First-principles data

L21 Co₂VSi
functional: r²SCAN
maximum local magnetic moment: 1.20 μB
magnetisation μ0M: 0.784 T
spin polarization ratio at the Fermi energy (absolute value): 100 %
E(lowest non-FM order) − E(FM): 99 meV per magnetic atom

Ba2YCu4O8 in Cmmm
functional: r²SCAN
net magnetization: 0.00 μB/atom